Computed values

Au3 P7 Sn1 in P2₁/m was studied in r2SCAN, where its average ion-clamped dielectric constant equals 19.32. Within r2SCAN, wolframite-type indium orthotantalate is found to have an average ion-clamped dielectric constant of 4.50, an average total dielectric constant (electronic + ionic) of 16.5, an average polar phonon energy of 75 meV and an average phonon energy ⟨ħω⟩ of 46 meV.